Simulation summary

formula & symmetry & method & shear modulus [GPa] & Young's modulus [GPa] & experimental value \\
\hline
Ga2InNi3 & P-6m2 & DFT-r2SCAN & 64 & 166 & - \\
hexagonal close-packed aluminum & - & DFT-r2SCAN & 29 & 80 & Al (Fm-3m): Young's modulus 70.3 GPa (99% purity); Al (fcc, Fm-3m): shear modulus 27 GPa \\
Ga2Se5 & C2/m & r2SCAN+rVV10 & 16 & 39 & - \\
LuOBr & P4/nmm & r2SCAN+rVV10 & 29.7 & 72.5 & - \\
Rh7Cr12AlO48 & R3 & r2SCAN+U & 30 & 69 & - \\
In3AsTe3 & Cm & r2SCAN+rVV10 & 18 & 45 & - \\
Ta2EuO6 & Pnma & DFT-r2SCAN & 84 & 210 & - \\
columbite-type magnesium metavanadate & - & r2SCAN+U & 68 & 177 & - \\
NbLiB4 & Immm & DFT-PBEsol & 185 & 432 & - \\
Mn5Cd4Te9 & I-4m2 & r2SCAN+rVV10 & 12.5 & 34.3 & - \\
HgCd2ZnSe4 & I-42m & DFT-r2SCAN & 18 & 48 & - \\
HgTl2SiSe4 & I-42m & r2SCAN+rVV10 & 13 & 35 & - \\
AsP & P3m1 & r2SCAN+D4 & 23 & 55 & - \\
ZnCdMgAs2 & I4_1/acd & r2SCAN+rVV10 & 24 & 64 & - \\
Sb3AsSe5S & P3m1 & r2SCAN+rVV10 & 16 & 43 & - \\
NiO2 (nickel dioxide) & Pnnm & r2SCAN+U+rVV10 & 62 & 163 & - \\
AlN (aluminum nitride) & R-3c & DFT-r2SCAN & 21 & 58 & AlN (P63mc): shear modulus 137 GPa (ceramic, 298 K, hot-pressed), Young's modulus 308 GPa (ceramic, 298 K, dense) \\
V4RhCr3Ca8O24 & P-1 & r2SCAN+U & 103 & 261 & - \\
SiTe4 & P-4 & r2SCAN+rVV10 & 13 & 31 & - \\
Ni5O8 & P2/m & r2SCAN+U & 58 & 141 & - \\
Cd2PtPd & P4/mmm & DFT-r2SCAN & 51 & 138 & - \\
Se2S & P2/c & DFT-r2SCAN & 7 & 16 & - \\
Bi3SbS6 & R-3m & r2SCAN+rVV10 & 21 & 54 & - \\
Ti8O13 & R-3 & r2SCAN+U & 67 & 176 & - \\
KReN2 & P63/mmc & DFT-r2SCAN & 114 & 284 & - \\
TaAlCa2O6 & P2_1/c & DFT-r2SCAN & 113 & 283 & - \\
ordered Ga0.75Al0.25N & I-42m & DFT-r2SCAN & 117 & 293 & - \\
alpha-tellurium dioxide & P4_12_12 & DFT-r2SCAN & 20 & 52 & shear modulus 19 GPa (paratellurite, 298 K, isotropic average), Young's modulus 45 GPa \\
K3Se3Cl & Amm2 & r2SCAN+rVV10 & 9.5 & 24.4 & - \\
rock-salt GeS & Fm-3m & DFT-r2SCAN & 54 & 128 & - \\
SnInTa4B4 & P-6m2 & DFT-r2SCAN & 115 & 289 & - \\
AlFeMg3GeO8 & R3m & r2SCAN+U & 98 & 250 & - \\